Computed values

Formula; Symmetry; Theory; Calculated E_g^dir [eV]
TaOCl2Br; C2/m, monoclinic; r2SCAN+D3(BJ); 3.087